DFT results

CsBi2F7, film with its surfaces parallel to the (100) planes, about 7 Å thick (on the ordered crystal's own axes), with Br for the outermost F
functional: HSEsol
calculated band gap: 4.4 eV

CaCdPH (space group P6_3mc, No. 186), substitutional lutetium on the calcium site (Lu_Ca), 1 in 8
functional: optB86b-vdW
remark: doubtful: it includes the strain energy of another functional's geometry
substitution energy: 1.0 eV

Cu2HgSiS4 (space group Pmn21)
functional: rMS-RPBEl
calculated widest gap near the Fermi level: 0.667 eV
calculated gap between filled and empty levels: 0.667 eV

Sc4Ag2CuAl (space group R-3m), Au substituting for Ag, 1 in 8
functional: r2SCAN meta-GGA
substitution energy: -1.2 eV